DFT results

Compound	Symmetry	Method	C44 [GPa]	νH	Polycrystalline longitudinal elastic wave velocity vl [km s⁻¹]	Shear sound speed (polycrystalline) [km s⁻¹]	Debye temperature (elastic) [K]
SrCd2As2	P-3m1	MACE-MPA-0 (machine-learned potential)	22.94	0.276	3.766	2.094	233.0